First-principles data

compound  symmetry  method  result
Ni₉CoSb₂  #123  r2SCAN meta-GGA  number of 5p electrons per antimony atom in filled states 3.6; centre of gravity of the occupied Sb 5p states with respect to the Fermi energy -5.53 eV
MnBiBa₂O₆  #225  r2SCAN+U  number of 5p electrons per barium atom in filled states 5.9; centre of gravity of the occupied Ba 5p states with respect to the Fermi energy -11.39 eV; number of 6s electrons per bismuth atom in filled states 1.1; centre of gravity of the occupied Bi 6s states with respect to the Fermi energy -9.56 eV; number of 6p electrons per bismuth atom in filled states 1.2; centre of gravity of the occupied Bi 6p states with respect to the Fermi energy -5.28 eV
AmAgRaS₃  #12  r2SCAN+rVV10  number of 4d electrons per silver atom in filled states 9.8; centre of gravity of the occupied Ag 4d states with respect to the Fermi energy -3.63 eV; number of 6d electrons per americium atom in filled states 2.0; number of 5f electrons per americium atom in filled states 6.4; centre of gravity of the occupied Am 5f states with respect to the Fermi energy -0.84 eV; number of 3p electrons per sulfur atom in filled states 4.9
Bi₅Ga₂Ba₅  #12  r2SCAN+rVV10  number of 5p electrons per barium atom in filled states 6.0; centre of gravity of the occupied Ba 5p states with respect to the Fermi energy -13.84 eV; number of 4s electrons per gallium atom in filled states 1.5; centre of gravity of the occupied Ga 4s states with respect to the Fermi energy -5.60 eV; number of 4p electrons per gallium atom in filled states 2.2; number of 6s electrons per bismuth atom in filled states 1.8
Zn₃PtAc₂  #25  r2SCAN meta-GGA  number of 6d electrons per actinium atom in filled states 2.6; centre of gravity of the occupied Ac 6d states with respect to the Fermi energy -2.48 eV; number of 5f electrons per actinium atom in filled states 0.5; centre of gravity of the occupied Ac 5f states with respect to the Fermi energy -2.31 eV; number of 5d electrons per platinum atom in filled states 9.0; centre of gravity of the occupied Pt 5d states with respect to the Fermi energy -3.31 eV
C₁₅H₁₆INO  #2  r2SCAN+rVV10  number of 2p electrons per carbon atom in filled states 2.8; occupied C 2p band center relative to the valence band maximum -5.44 eV; number of 1s electrons per hydrogen atom in filled states 0.7; occupied H 1s band center relative to the valence band maximum -6.10 eV; number of 2p electrons per oxygen atom in filled states 4.1; occupied O 2p band center relative to the valence band maximum -4.96 eV
In₈Au₃Ba₃  #71  r2SCAN meta-GGA  number of 5p electrons per indium atom in filled states 2.3; centre of gravity of the occupied In 5p states with respect to the Fermi energy -2.81 eV
C10H21NO7  P21  r2SCAN+rVV10  number of 2p electrons per carbon atom in filled states 2.7; occupied C 2p band center relative to the valence band maximum -4.96 eV; number of 1s electrons per hydrogen atom in filled states 0.6; occupied H 1s band center relative to the valence band maximum -5.24 eV; number of 2p electrons per oxygen atom in filled states 4.7; occupied O 2p band center relative to the valence band maximum -3.51 eV